{"compound": "monoclinic Cu1 O6 Ta1 Te1", "space_group": "#12", "system": "NSP calculation", "method": "HSE06 hybrid DFT", "calculated lowest direct bandgap [eV]": 1.13, "theoretical density [g/cc]": 6.60}
{"compound": "Ag2SnSeS2", "space_group": "Imm2", "method": "HSE06 hybrid DFT", "calculated lowest direct bandgap [eV]": 0.55, "bandgap calculated with spin–orbit coupling (SOC) [eV]": 0.52}
{"compound": "monoclinic La2 O6 Sn1 Zn1", "space_group": "#14", "method": "HSE06 hybrid DFT", "calculated lowest direct bandgap [eV]": 4.74, "theoretical density [g/cc]": 7.07, "decomposition energy (negative if stable) [meV atom⁻¹]": 35}
{"compound": "monoclinic Cd1 Cu2 S1 Sn1 Te3", "space_group": "#8", "method": "HSE06 hybrid DFT", "calculated lowest direct bandgap [eV]": 0.77, "theoretical density [g/cc]": 5.73, "decomposition energy (negative if stable) [meV atom⁻¹]": 21}
{"compound": "cubic F6 Sn1 Sr1", "space_group": "#225", "method": "r2SCAN0", "calculated lowest direct bandgap [eV]": 9.63, "theoretical density [g/cc]": 3.22, "decomposition energy (negative if stable) [meV atom⁻¹]": 8}
{"compound": "cubic Lu2O3", "method": "r2SCAN meta-GGA", "calculated lowest direct bandgap [eV]": 4.09, "measured": "band gap = 5.5 eV"}
{"compound": "triclinic As1 In3 Se6", "space_group": "#2", "method": "HSE06 hybrid DFT", "calculated lowest direct bandgap [eV]": 1.90, "bandgap calculated with spin–orbit coupling (SOC) [eV]": 1.41}
{"compound": "orthorhombic Ga2 S4 Sr1", "space_group": "#66", "method": "HSE06 hybrid DFT", "calculated lowest direct bandgap [eV]": 3.94, "bandgap calculated with spin–orbit coupling (SOC) [eV]": 3.86, "measured": "Ga2 S4 Sr1 (orthorhombic, Fddd): band gap = 4.4 eV"}
{"compound": "orthorhombic Br3 Cd1 Rb1", "space_group": "#62", "method": "HSE06 hybrid DFT", "calculated lowest direct bandgap [eV]": 4.16, "bandgap calculated with spin–orbit coupling (SOC) [eV]": 3.99}
{"compound": "rhombohedral ordered Cd0.75Zn0.25Te", "space_group": "#160", "method": "HSE06 hybrid DFT", "calculated lowest direct bandgap [eV]": 1.57, "bandgap calculated with spin–orbit coupling (SOC) [eV]": 1.26}
{"compound": "monoclinic La2 Mg1 O6 Sn1", "space_group": "#14", "method": "HSE06 hybrid DFT", "calculated lowest direct bandgap [eV]": 6.02}
{"compound": "orthorhombic As2 Ba2 Mg1", "space_group": "#72", "method": "HSE06 hybrid DFT", "calculated lowest direct bandgap [eV]": 1.27, "bandgap calculated with spin–orbit coupling (SOC) [eV]": 1.27}
{"compound": "tetragonal In1 K1 Te2", "space_group": "#140", "method": "HSE06+D3", "calculated lowest direct bandgap [eV]": 2.03, "bandgap calculated with spin–orbit coupling (SOC) [eV]": 1.55, "theoretical density [g/cc]": 5.35, "decomposition energy (negative if stable) [meV atom⁻¹]": -114}
{"compound": "cubic Cu1 Ga5 S8", "space_group": "#216", "method": "HSE06 hybrid DFT", "calculated lowest direct bandgap [eV]": 1.48}
{"compound": "tetragonal B1 Ge2 P1", "space_group": "#122", "method": "HSE06 hybrid DFT", "calculated lowest direct bandgap [eV]": 1.14, "bandgap calculated with spin–orbit coupling (SOC) [eV]": 0.97}
{"compound": "FeSi-type OsSi", "method": "HSE06 hybrid DFT", "calculated lowest direct bandgap [eV]": 1.20, "bandgap calculated with spin–orbit coupling (SOC) [eV]": 0.76, "measured": "band gap = 0.34 eV (direct), band gap = 0.34 eV (cubic)"}